Calculated properties

* BaTeSe in Imm2, #44, neutral Se on the Te site (Se_Te) (4-fold site), 36 atoms/cell: DFT-PBEsol (remark: doubtful: it relaxed to a cell whose proportions differ from the given one's by over 8%) density of states N(E) averaged over approximately E_F ± 0.4 eV 0.166 states/eV per atom
* Ba8ZnGa2 in C2/m, (110) surface, 11.0 Å film: DFT-PBEsol surface energy γ 0.5 J/m2
* SnSi3 in P3m1, #156, neutral Sn monovacancy (V_Sn) (site 1 of 3), 36-atom supercell, Si-rich conditions: DFT-r2SCAN ΔE_f 3.2 eV
* GdFe2B2 in I4/mmm, #139: DFT-PBEsol net magnetic moment μ 1.6 μ_B/atom
* barium metatitanate (BaTiO3) in P2_1/m, #11, Ba-site Sc (Sc_Ba), substituted fraction x = 1/6: DFT-HSE06 energy of substitution 0.2 eV
* L12 NbIr3, Ir-site Pb (Pb_Ir), substituted fraction x = 1/24: OFR2 density of states N(E) averaged over approximately E_F ± 0.4 eV 0.430 states/eV per atom
* IrPd2AgO6 in R3, #146: DFT-r2SCAN bulk modulus K 160 GPa
* 1T-VSe2 in P-3m1, I substituting for Se, 1 in 18: r2SCAN+D3(BJ) density of states N(E) averaged over approximately E_F ± 0.4 eV 0.489 states/eV per atom, near-E_F spin polarization 74.64 %, M_tot per cell 10.56 μ_B, maximum local spin moment 1.547 μ_B
* Sc3Pd2In3 in P-62m, #189, (10-10) facet, 6.4-Å-thick slab: DFT-HSE06 density of states N(E) averaged over approximately E_F ± 0.2 eV 0.632 states/eV per atom
* CaZrNi2Sb2 in R3m, #160: DFT-r2SCAN ΔH_f -0.8 eV atom⁻¹
* AgInSn in F-43m, #216, (110) facet, 7.0-Å-thick slab: PET-MAD-S 1.6 (machine-learned potential) surface energy γ 0.6 J/m2
* Mg3In2O6 in R3m, #160, In-site Zn (Zn_In) (5-fold site), substituted fraction x = 1/6: DFT-HSE06 (remark: doubtful) computed largest E_g near the Fermi energy 1.637 eV
* ScAgSe2 in P-3m1, #164: DFT-PBEsol bulk modulus K 76 GPa
* EuRu2Si2 in I4/mmm: DFT-PBEsol isotropic aggregate V_S 3.012 km/s, Debye temperature from elastic constants 388.7 K
* AgBGeO4 in I-4, #82, (100) facet, 12.1-Å-thick slab: HLE17 conduction band minimum below the vacuum level 4.3 eV
* zinc tantalate (ZnTa2O6) in P4_2/mnm, #136, Zn-site Nb (Nb_Zn), substituted fraction x = 1/4: DFT-r2SCAN unit-cell edge length a 4.768 angstrom, unit cell dimension c 9.200 angstrom, ⟨d⟩ from the doped site to its 6 NNs 2.122 angstrom, relative change in mean atomic volume 1.352 %
* K2NaNbO4 in I-4, (100) surface, 14.3 Å film: DFT-r2SCAN computed direct band gap 3.865 eV
* SrLaAu3 in Cmcm, (001) surface, 9.1 Å film: DFT-PBEsol surface energy γ 0.9 J/m2
* LiSr2RuO6 in Fm-3m, #225: OFR2 density of states N(E) averaged over approximately E_F ± 0.4 eV 0.488 states/eV per atom
* MgRuNiAl in F-43m, #216, (110) facet, 12.6-Å-thick slab: DFT-r2SCAN (remark: doubtful) density of states N(E) averaged over approximately E_F ± 0.2 eV 0.591 states/eV per atom
* Cd2Zn4S3Se3 in P3m1, neutral S vacancy (site 3 of 3), 48-atom cell, from the pure elements: TM (remark: doubtful: it includes the strain energy of another functional's geometry) ΔE_f 3.7 eV
* Ni2Cu in C2/c, (001) surface, 4.0 Å film: r2SCAN+rVV10 (remark: doubtful: it includes the strain energy of another functional's geometry) surface energy γ 2.1 J/m2
* bulk Janus 2H-MoSSe: SCAN directional harmonic mean hole mass ⟨1/m_h*⟩⁻¹ 0.808 m_0
* chromium monoboride (CrB), (100)-oriented film, about 9 Å thick, with tantalum in place of the outermost chromium: DFT-r2SCAN density of states N(E) averaged over approximately E_F ± 0.2 eV 0.636 states/eV per atom